Q: What does transition-state theory on HSE06-D3(BJ)//r²SCAN+rVV10 give for the reaction O-[C6H15Si]* + MoCl5 → O-MoCl4* + [C6H15Si]Cl at a full inhibitor layer of (tert-butyl)(dimethylamino)dimethylsilane (bound by SiMe2(tBu)(NMe2) + H* → SiC6H15* + C2H7N; 2.1 per nm²), less one molecule per cell, on a-SiO2 (4.1 OH/nm²) (1.45 nm² supercell, gas pressure 10 Pa) (remark: not checked against measurements; one patch of a glass that a learned potential made; the slab has a lower form; with estimated vibrations)?
A: The log10 of the site-normalized net reaction rate in s⁻¹ at 250 °C, with competing channels neglected is -11.5, the log10 of the site-normalized net reaction rate in s⁻¹ at 400 °C, with competing channels neglected is -9.1 and the log10 of the site-normalized net reaction rate in s⁻¹ at 550 °C, with competing channels neglected is -7.6.

Task: estimate the transition-state theory on rev-vdW-DF2//r²SCAN+rVV10 result for the reaction Mo(NtBu)2(NMe2)2 → C12H29MoN4* + H* (by C-H scission; Mo(NtBu)2(NMe2)2 = bis(tert-butylimido)bis(dimethylamido)molybdenum) on Pt(111) (clean surface) (1.07 nm² supercell, gas pressure 10 Pa) (remark: this method missed its lab check on sticking probabilities; its electronic state is in doubt; with estimated vibrations).
Answer: log10 of the site-normalized net reaction rate in s⁻¹ at 150 °C, with competing channels neglected 4.1, log10 of the site-normalized net reaction rate in s⁻¹ at 250 °C, with competing channels neglected 4.1, log10 of the site-normalized net reaction rate in s⁻¹ at 350 °C, with competing channels neglected 4.1 and log10 of the site-normalized net reaction rate in s⁻¹ at 450 °C, with competing channels neglected 4.0